{"compound": "CsHgN3O6", "space_group": "R3", "system": "-3% biaxial strain in the (0001) plane", "method": "WC", "theoretical bandgap energy [eV]": 1.47}
{"compound": "CaAgSn2", "space_group": "P4/nmm", "method": "HSE06", "theoretical bandgap energy [eV]": 0.00}